Simulation summary

Task: estimate the PBEsol result for RuB in P63/mmc.
Answer: mean atomic volume 10.0 Å³/atom